triclinic MoAs<sub>23</sub>Te<sub>24</sub>Se<sub>24</sub> [#1] by r2SCAN+rVV10 -> largest atomic magnetic moment 1.94 μ_B, saturation magnetization 0.00 T, energy by which FM order is favored over the best competing order -3 meV per magnetic atom
triclinic CdSe<sub>3</sub>I<sub>2</sub> [#2] by r2SCAN -> net spin moment 0.00 μB/atom
monoclinic Ni<sub>2</sub>V<sub>4</sub>MoO<sub>15</sub> [#12] by r2SCAN+U+rVV10 -> density 4.46 g cm⁻³, ΔE vs. competing phases 30 meV/atom
Ti2ReNi2Ga [P-3m1] by PBEsol -> bulk modulus B<sub>0</sub> 198 GPa
monoclinic bismuth titanate, Na at an interstitial site (Na<sub>i</sub>) by r2SCAN, against HSE06's band edges -> E<sub>C</sub> − E<sub>D</sub> 0.31 eV, depth ΔE of the deepest defect level from the closer of E<sub>c</sub> and E<sub>v</sub> 0.31 eV
Mg4CdS5 [P63/mmc] by r2SCAN+rVV10 -> calculated E<sub>g</sub> 2.97 eV
cubic Hf<sub>2</sub>Zr<sub>6</sub>C<sub>7</sub> [#225] by r2SCAN -> shear modulus 158 GPa, Young's modulus of elasticity 380 GPa
orthorhombic Pb<sub>2</sub>PdSn<sub>3</sub>O<sub>12</sub> [#65] by r2SCAN+rVV10 -> volume per atom 12.4 Å³ per atom